DFT results

Calculations on the reaction RuO4* → RuO3* + O* on Ru(0001) precovered with 9.8 O per nm² (1.02 nm² cell) with RPBE//rev-vdW-DF2 (remark: the saddle has no imaginary mode on a rigid slab; the layer rearranges into a higher form than its reference, and a lower one may exist; it binds differently on the clean surface; the clean surface's value is doubtful) yield a difference in gas-referenced transition-state energy between the covered and clean surfaces (covered − clean) of 2.44 eV.